## Pt₄Zn₃Al (I4/mmm, tetragonal)
DFT-LDA results
calculated E_gap: 0.00 eV

## Cr3Si-type Mo₃Sn
r2SCAN meta-GGA results
electron-phonon resistivity at 300 K: 17.7 μΩ-cm

## BaSrTe₂ (R3m, rhombohedral)
WC results
cell volume per atom: 39.1 Å³ per atom

## HfSeH₂ (R3̄m, rhombohedral), -3% biaxial (0001) strain at constant perpendicular cell length
DD-r²SCANH results
calculated E_gap: 1.08 eV

## WO₃ (P4̄2₁m, tetragonal), under biaxial strain of -0.75% in the (100) plane
r²SCAN+rVV10 results
remark: doubtful: the cells may differ in a second way, such as a distortion that only some of them made, so their differences needn't come from the stated change
calculated minimum direct band gap: 1.901 eV
experiment: unstrained WO3 (P21/c): smallest direct gap = 3.5 eV (direct optical gap, photoelectrochemical)

## Mn₂OSe (I4̄2d, tetragonal)
DFT (PBEsol) results
remark: not the ground state
net spin moment: 2.42 μB per atom

## Nb₃Ni (Pm3̄n, cubic)
DFT (PBEsol) results
incompressibility: 198 GPa

## LuAlO₃ (Imma, orthorhombic)
DFT (PBEsol) results
cell volume per atom: 9.9 Å³ per atom

## GaB₃As₃P (P3m1, trigonal)
r2SCAN meta-GGA results
E_f: -0.06 eV per atom

## SnGe (P3m1, trigonal), pressurized to 3 GPa
DFT (PBEsol) results
density of states within about 0.2 eV of the Fermi energy: 0.150 states/eV per atom

## Nb₅Mo₃C₄ (Cm, monoclinic)
HSE06 hybrid DFT results
calculated E_gap: 0.00 eV

## MgHf₃O₄ (Pm3̄m, cubic), in the unit cell of MgHf₃N₄
HISS results
remark: without LO-TO splitting
highest optical phonon frequency at Γ: 440 cm^-1

## LaAg₂Ga₂ (I4/mmm, tetragonal)
HSE06 hybrid DFT results
E_f: -0.46 eV per atom

## Ba₂NF (R3̄m, rhombohedral), pressurized to 4 GPa
DFT (PBEsol) results
lowest optical phonon frequency at Γ (imaginary shown as negative): 46.52 cm^-1

## ZnHg₃Te₄ (P4̄3m, cubic)
DFT (PBEsol) results
lowest optical phonon frequency at Γ (imaginary shown as negative): 19.24 cm^-1

## 4H-Ge, under biaxial strain of +2.4% in the (112̄0) plane
PET-MAD-S 1.6 (machine-learned potential) results
lowest optical phonon frequency at Γ (imaginary shown as negative): 48.58 cm^-1